DFT results

With transition-state theory on r2SCAN+rVV10 (no better than guessing on published processes), we obtain for the initial uptake of bis(ethylcyclopentadienyl)ruthenium after the inhibitor butylphosphonic acid (100 Pa; a layer with a one-molecule gap in each cell wherever it stays) on bare Ru(0001) surface relative to the AlN(0001) surface with NH$_2$ on three quarters of its outermost Al atoms and NH$_3$ on the remainder (precursor pressure at the surface 10 Pa) (remark: this method missed its lab check on sticking probabilities; first steps on ideal surfaces, not a film's selectivity; this approach missed its lab check on selectivity; uptake on AlN may be too low; uptake on Ru(0001) is rough) a log10[uptake rate on Ru(0001) / uptake rate on AlN] at 150 °C of 16.9 and a log10[uptake rate on Ru(0001) / uptake rate on AlN] at 250 °C of 13.5.